First-principles data

- transfer of a N(CH3)2 ligand from adsorbed Al(N(CH3)2)2(EtCp) to the Al-terminated RuAl(100) surface, leaving Al(N(CH3)2)(EtCp)*: r2SCAN+rVV10//rev-vdW-DF2 (remark: the same calculation in rev-vdW-DF2 missed its lab check; an adsorbate's ring lies on the surface, and has nearly left its metal) activation energy from the adsorbed reactant 1.00 eV
- cubic SrTiO3 (Pm-3m) containing 1.0×10²¹ cm⁻³ substitutional Y on Sr sites (6.25% site fraction), neutral dopants arranged periodically, fixed undoped r2SCAN cell, without spin-orbit interaction: DFT-r2SCAN (remark: not checked against measurements; forms that distort the whole host were lower) VBM energy of the doped crystal relative to the pristine VBM, after alignment at the host cores -0.042 eV, remaining spectral weight at the top of the valence band 99 %, proportion of the VBM wavefunction residing on Y 0.1 %, doping-induced conduction band edge shift (aligned at the host cores) 0.061 eV, Bloch character retained by the conduction band edge 100 %, CBM weight on Y 0.4 %
- interfacial As-vacancy–F complex in the coherently strained In0.5Ga0.5As/InP(001) heterostructure, depth in In0.5Ga0.5As = 0.8 Å, relative to interface 1: TASK (remark: one site in one model; one charge is only metastable; its depth differs with its charge; the same calculation in HSE06 missed its lab check) (+1/0) charge transition level above the VBM of In0.5Ga0.5As -0.24 eV
- isolated Ru adatom at the A step of stepped Ru(0001), the step having a square microfacet and Si in every third edge site: transition-state theory on PBEsol (remark: the same calculation in r2SCAN+rVV10 missed its lab check on barriers; functionals disagree on its spin; the added element's arrangement is assumed) rate constant k(25 °C) per path for descent of the step by hopping 0.040 s⁻¹, rate constant k(100 °C) per path for descent of the step by hopping 24 s⁻¹, rate constant k(250 °C) per path for descent of the step by hopping 35000 s⁻¹, rate constant k(400 °C) per path for descent of the step by hopping 2e+06 s⁻¹
- zincblende cadmium(II) telluride (space group F-43m), osmium at the cadmium position, charge +2, atom: Te with 1 Os at 2.55 Å and 3 Cd at 2.99 Å, 2.6 Å from the defect: PBEsol ΔSCF on r2SCAN geometries (remark: such values missed their lab check, which had only other elements; less sure, as charge may have moved towards the hole) Te 3d core-level shift relative to the perfect crystal 0.86 eV
- beta-trisilicon tetranitride, hafnium at the silicon position paired with an oxygen interstitial, most stable configuration of each charge state: DFT-r2SCAN (remark: not checked against measurements) charge-state transition level (0/2-) referenced to the VBM 1.61 eV, pressure coefficient of the (0/-2) transition level relative to the valence band maximum 2 meV/GPa, shift per unit pressure of the (0/-2) trap depth measured from the conduction band edge, EC − ET 12 meV/GPa
- HfO2 (space group Pca21), Si on Hf's site, charge -1, C1 symmetry: DFT-r2SCAN mean separation of the defect's silicon atom from 3 neighbouring oxygen atoms 1.694 Å, net spin magnetic moment 1 μB
- initially bare α-Al2O3(1-102), after replacing 4.1 O per nm² by S, 1.22 nm² cell: rev-vdW-DF2//r2SCAN+rVV10 vacuum potential energy step change from the unmodified surface, relative to the deep-slab potential 1.51 eV
- gaseous InH(OH), name: hydrido(hydroxo)indium: binary-encounter-Bethe (BEB) theory on G0W0 levels//ωB97X-D3(BJ) (remark: not checked against measurements) ionization rate constant Kiz for Maxwellian electrons at Te = 2 eV 3.4e-16 m³/s, ionization rate constant Kiz for Maxwellian electrons at Te = 3 eV 2.1e-15 m³/s, ionization rate constant Kiz for Maxwellian electrons at Te = 5 eV 1.1e-14 m³/s, ionization rate constant Kiz for Maxwellian electrons at Te = 10 eV 5.2e-14 m³/s
- ZnTe (zinc telluride) (space group F-43m), aluminum at the zinc position paired with nitrogen at the tellurium position, charge 0, C3v symmetry, local vibrational mode: the 3rd highest of 4 found about its light atoms: DFT-r2SCAN (remark: further local modes may be missing) harm. freq. 298 cm⁻¹, harmonic wavenumber for a supercell of 64 lattice sites with single-k-point sampling 300 cm⁻¹, harmonic LVM frequency (defect nitrogen as ¹⁵N instead of ¹⁴N) 296 cm⁻¹
- bare tetragonal SrTiO3(001), TiO2-ended, ordered monolayer of the amine C8H19N (R-NH2 → RNH2*, R = octyl), coverage 4.95 molecules nm⁻², 3 per surface cell: rev-vdW-DF2 (remark: this kind of calculation missed its lab check; such tilts were far too large) average tail tilt angle from the surface normal 29 °
- Mo(110) (clean surface), surface Mo atom (bonded to 10 Mo, and to Cl of the adsorbate; 0.1 Å above the adsorbate-free surface's top heavy atom; one of 2 alike) beside intact adsorbed SiMeCl3, surface coverage 0.89 nm⁻²: r2SCAN on r2SCAN+rVV10 geometries (remark: at best metastable, as a reacted form is lower) atoms-in-molecules (AIM) charge on Mo in the ground state 0.05 e, Bader atomic charge q(Mo) in the core-hole final state, hole charge counted -0.38 e
- RuSi (ruthenium monosilicide) (space group Pm-3m), sheared along [001] on the (110) plane with hydrostatic pressure held at 4 GPa, remaining stresses relaxed, stress and strain referenced to the hydrostatically compressed crystal: DFT-r2SCAN (remark: past the first instability in r2SCAN) strain enthalpy ΔH at shear strain γ = 14% 72.9 meV per atom, strain enthalpy ΔH at shear strain γ = 17.5% 112.7 meV per atom, strain enthalpy ΔH at shear strain γ = 21% 157.2 meV per atom, strain enthalpy ΔH at shear strain γ = 24.5% 203.7 meV per atom, strain enthalpy ΔH at shear strain γ = 28% 250.9 meV per atom, strain enthalpy ΔH at shear strain γ = 31.5% 297.8 meV per atom
- 3C-carborundum, cobalt at the silicon position, total magnetic moment 4 μB for q = -1 and 3 μB for q = -2: DD-r2SCAN (remark: the spin is unsure; such values missed their lab check) luminescence band width at 0 K for capture of a hole by the defect with charge -2 0.36 eV
- GaN (gallium mononitride) (space group P63mc), Zn replacing Ga at an edge-type threading dislocation with an a-type Burgers vector, Burgers vector 1/3⟨11-20⟩, line along [0001], glide plane (1-100), core structure: 5/7 ring, one defect per 10.4 Å of line: DFT-r2SCAN (remark: this method missed its lab check in Si) defect–dislocation interaction energy, attraction counted as positive, Fermi energy 1.14 eV above the valence band edge 1.21 eV, defect–dislocation interaction energy, attraction counted as positive, Fermi energy 1.99 eV above the valence band edge 0.52 eV
- amorphous oxide of Ga and Zn in the atomic ratio 2:1, O atom (bonded to 1 Ga and 2 Zn; 3.04 Å from the defect) at an O vacancy (charge 0; the missing O was bonded to 2 Ga and 1 Zn; nearest metals Zn at 1.6 Å, Ga at 1.7 Å, Ga at 2.4 Å, Ga at 3.1 Å and Ga at 3.2 Å): HSE06 on r2SCAN geometries (remark: such values missed their lab check; a learned potential made the glass) ¹⁷O quadrupolar coupling constant C_Q 5.70 MHz
- InGaZnO4 (space group P2/m), W on Ga's site, Ga and Zn ordered in rows, charge +2, spin 1/2, about Cs symmetry, nucleus: In with 6 O at 2.12 to 2.29 Å, 3.69 Å from the atom with the most spin, mean of 2 alike: r2SCAN on HSE06 geometries (remark: sensitive to the k-mesh; the sign means little, as η is near 1) e²Qq/h of ¹¹⁵In 163 MHz
- Ge(001) with an overlayer of GeO2, O atom (bonded to 2 Ge at 1.69 to 1.88 Å with an angle of 122°; 1.9 Å from the defect's centre; 5.3 Å into the amorphous GeO2 from the interface) at a Ge dangling bond (backed by three O) (charge -1; 3.4 Å into the amorphous GeO2 from the interface) in a stack: r2SCAN ΔSCF on HSE06 geometries (remark: atoms' shifts narrowly missed their lab check; one small model of the interface) O 1s core-level shift with respect to the mean binding energy in the interior of a-GeO2 without the defect -2.05 eV
- MoP (molybdenum monophosphide) (space group P-6m2), gold impurity atoms dissolved, element-rich limits at μi = μi(pure element) or where a vacancy formation energy reaches zero, other compounds neglected: PBEsol on r2SCAN geometries (remark: not checked against measurements) Q_int (equilibrium, Mo-rich, from the most stable site) 6.27 eV, Q_int (equilibrium, P-rich, from the most stable site) 6.25 eV
- oxygen vacancy near the HfSiO4/Si(001) interface, 7.1 Å into the amorphous HfSiO4 from interface 1, the upper (001) face of Si against HfSiO4, total charge +1, reaction: H in the O vacancy → the vacancy + H on a nearby anion: DFT-r2SCAN (remark: one path at one site in one model; the products have a lower arrangement; only H's modes are counted; not checked against measurements) zero-point energy correction to the forward activation energy, with hydrogen -0.107 eV, ZPE correction to the forward barrier (D) -0.076 eV, change in reverse barrier height due to zero-point energy, H case -0.169 eV, ZPE(transition state) − ZPE(final state) for deuterium -0.120 eV, ΔZPE of reaction for H 0.062 eV, ZPE(final state) − ZPE(initial state), D isotope 0.044 eV
- fluorinated (-111)-oriented slab of monoclinic ZrO2 with 18.0 × 10¹⁴ fluorine atoms per cm², reaction Zr(PEt3)2* + 4 F* → Zr vacancy + ZrF4(PEt3)2(g) at a top Zr atom (originally bonded to 6 F; already out on the surface, 6.4 Å from its lattice site), on a reconstructed surface, cell area 1.33 nm²: RPBE//r2SCAN+rVV10 (remark: not checked against measurements; crowded by its periodic images; the surface has many rebuilt forms, and lower ones may exist; the surface is metastable, as it has a lower form) ΔE_des of the etch product 0.69 eV
- CH2C(O)CHCCCH(a) → CH2C(O)CHCC(a) + CH(a) on the rhodium (100) surface: optB88-vdW//rev-vdW-DF2 (remark: not checked against measurements) reaction energy with each species adsorbed separately -0.58 eV
- clean (010) surface of β-Ga2O3, surface Ga atom (bonded to 3 O, and to Cl of the adsorbate; 0.1 Å below the adsorbate-free surface's top heavy atom; one of 2 alike) beside reacted MoO2Cl2 (split into ClMoO2 (on Ga and O) and Cl (on Ga)), surface coverage 0.73 nm⁻²: PBEsol ΔSCF on r2SCAN+rVV10 geometries (remark: its lab check passed, but had no case like this; the surface is metastable, as it has a lower form; its calibration, in a metal, may not carry over; other products may be lower) Ga 2p3/2 core-level binding energy (CLBE, from the surface's pre-adsorption vacuum level, aligned to one measured peak) 1123.53 eV
- Si-terminated tetragonal WSi2(112) with one W atom 3.1 Å below the surface replaced by Ir: rev-vdW-DF2 h_Ir above the clean-surface top atomic plane -3.22 Å, Ir displacement from the ideal lattice site 0.08 Å, shortest Ir–Si distance 2.56 Å, net charge on iridium (Bader partitioning) -1.18 e, largest shift in a host atom's position 0.18 Å